Simulation summary

Within PET-OMAD-S (machine-learned potential), ZnCdBeTe<sub>3</sub> (No. 156) is found to have a minimum optical phonon frequency ω<sub>min</sub> at the Γ point (imaginary modes negative) of 31.20 1/cm.